Simulation summary

| compound | system | method | remark | Al 2p3/2 CLS relative to Al coordinated to 3 Cl in an isolated AlCl3 molecule [eV] |
|---|---|---|---|---|
| α-cristobalite SiO2(101) with 4.9 single silanols per nm² | Al atom (in AlCl; bonded to Cl, and to 3 O of the surface) of the adsorbed product of the step O-H* + O-AlCl2* → (O)2AlCl* + HCl (earlier: AlCl3 monomer binds at O-H and loses Cl as HCl), coverage 0.61 per nm² | HSE06 ΔSCF on r2SCAN+rVV10 geometries | not checked against measurements; the product may have lower forms | -1.80 |